disordered RuO2 layer on Ru(0001), with 3.8 OH per nm² (a model of ruthenium's native oxide), tetrakis(dimethylamido)hafnium adsorbed on a full inhibitor layer of bis(dimethylamino)dimethylsilane (bound by SiMe2(NMe2)2 + H* → SiC4H12N* + C2H7N; 1.9 per nm²), 1.57 nm² cell / r2SCAN+rVV10 (remark: a surface atom is drawn up, over an unknown barrier; one patch of a glass that a learned potential made) / shortest distance from the molecule's Hf to the surface's O 1.94 Å / height of the precursor's Hf above the undisturbed layer's top heavy atom 1.5 Å / net Bader charge of the adsorbed molecule 0.76 e